First-principles data

With a mean-field microkinetic model on rev-vdW-DF2 (worse than guessing on published processes), we obtain for three-step thermal ALD of Ru (RuCp(CO)2CH3/O₂/NH₃) on the Ru(0001) surface (doses: 10 Pa for 2 s then 100 Pa for 10 s then 100 Pa for 10 s, with 5 s purges) (remark: this model missed its lab check; the model has no sink for the precursor's carbon, so any that stays limits growth; rests on which adsorbates are assumed to crowd each other; the precursor may go on decomposing, so the real window may end far lower; the film may be impure) a lowest temperature of the ALD window (scanned from 50 to 400 °C) of 200 °C.
With a mean-field microkinetic model on r2SCAN+rVV10//rev-vdW-DF2 (worse than guessing on published processes), we obtain for thermal ALD of Rh on Rh(111) from RhCl3, then O2, then H2 (doses: 10 Pa for 2 s then 100 Pa for 10 s then 100 Pa for 10 s, with 5 s purges) (remark: this model missed its lab check; the slab's lower magnetic state isn't used) a lowest temperature of the ALD window (scanned from 50 to 400 °C) of 150 °C and a highest temperature of the ALD window (scanned from 50 to 400 °C) of 300 °C.
With a mean-field microkinetic model on rev-vdW-DF2 (worse than guessing on published processes), we obtain for two-step (AB) thermal ALD of Ir on single-crystal Ir(211), A = Ir(CH₂CHCH₂)(CO)₃, B = H₂ (doses: 10 Pa for 2 s then 100 Pa for 10 s, with 5 s purges) (remark: this model missed its lab check; every site acts as a step edge in the model; the precursor already loosens a ligand as it lands; the model has no sink for the precursor's carbon, so any that stays limits growth; the precursor may go on decomposing, so the real window may end far lower; the film may be impure; by-products leave only because the model's crowding weakens their binding; near this end, growth that counts as self-limited may still rise with the dose) a lowest temperature of the ALD window (scanned from 50 to 400 °C) of 75 °C.